triclinic C15H10ClNO2 (P-1) was studied in r2SCAN+rVV10, where its m*_DOS (electrons) equals 6.8 m₀, its effective DOS N_c (T = 300 K) equals 4.5e+20 per cm³, its energy separation to the next conduction band equals 0.22 eV, its effective hole mass equals 6.8 m₀, its density of states effective mass of holes equals 5.4 m₀ and its effective density of states in the valence band at 300 K equals 3.1e+20 per cm³.